Computed values

Calculations on vacancy-mediated migration of manganese in rhodium aluminide in Pm$\bar{3}$m (on Al's site, paired with a vacancy of Al, rich limits set by the pure elements or spontaneous vacancies, ignoring other compounds) with RPBE on r2SCAN geometries (remark: the same calculation in r2SCAN missed its lab check; diffusion in real samples may be far faster) yield an E$_a$ for diffusion, equilibrium c$_v$, Rh-rich of 2.46 eV and an E$_a$ for diffusion, equilibrium c$_v$, Al-rich of 4.04 eV.
With r2SCAN+rVV10//rev-vdW-DF2, we obtain for Pt(CO)$_2$ on Pt(111) (remark: the same calculation in rev-vdW-DF2 missed its lab check) a formation energy taking Pt(s), CH$_4$(g), H$_2$O(g) and H$_2$(g) as the reference states of 3.05 eV.
With RPBE//rev-vdW-DF2, we obtain for the reaction Ru(C2H5)Cp(CO)2* → Ru(C2H5)Cp(CO)* + CO* on Ru(10-15) precovered with 1.8 (Cp) per nm² (1.69 nm² cell) (remark: it binds differently on the clean surface) a TS energy shift, covered minus clean surface, gas-referenced of 0.22 eV.
With r2SCAN+rVV10, we obtain for a single Sn adatom on bare TiC(100) an adatom–C bond length (shortest) at the most stable site of 2.47 angstrom, a height above the topmost atom of the clean surface at the most stable adsorption site of 2.10 angstrom, a Bader charge q in the most favorable site of 0.40 e and an adatom local spin magnetic moment, magnitude, by Hirshfeld analysis at the energetically most favourable site of 0.37 μB.
Calculations on an O$_{P}$-Zn$_{Ga}$ pair in 3C-gallium phosphide (charge -1, spin 1/2, about Cs symmetry, nucleus: Zn with 1 O at 2.12 Å and 3 P at 2.38 to 2.40 Å, part of the defect, 3.61 Å from the atom with the most spin) with hybrid DFT (HSE06) (remark: this charge is never the stable one; rough, as it's sensitive to the k-mesh; the isotropic part lacks core polarization) yield a ⁶⁷Zn A-tensor principal value closest to zero of 1.17 MHz, an intermediate-magnitude principal value of the ⁶⁷Zn hyperfine tensor of 1.41 MHz and a largest-magnitude principal value of the ⁶⁷Zn hyperfine tensor of 3.67 MHz.
Calculations on Sn replacing Ga near the interface of an amorphous HfO$_2$ layer on amorphous InGa$_3$Zn$_2$O$_8$ (1.2 Å into the amorphous InGa3Zn2O8 from interface 1) with DFT (r2SCAN) (remark: one site in one model; shallow levels aren't counted; includes a wider rearrangement of the stack) yield a q for E$_{VBM}$ ≤ E$_F$ ≤ E$_{CBM}$ in a-InGa$_3$Zn$_2$O$_8$ of 1 e.
Calculations on SiH$_3$Cl on Si-precovered (13.4 nm⁻²) Ni-terminated δ-Ni$_2$Si(100), b<a<c (1.05 nm² cell) with rev-vdW-DF2 (remark: this method missed its lab check on clean surfaces) yield a ΔE$_{ads}$ (negative for stable adsorption) of -0.39 eV.
With HSE06-D3(BJ)//r2SCAN+rVV10, we obtain for the reaction O-H* + InMe3 → O-InMe2* + CH4 (first ligand exchange) on hydroxylated α-Al2O3(0001), with 5.1 terminal OH and 5.1 bridging OH per nm² (1.37 nm² cell) (remark: r2SCAN+rVV10 missed its lab check on barriers; includes a rearrangement after desorption) an overall energy barrier including desorption (largest rise from any state to a subsequent one) of 0.60 eV.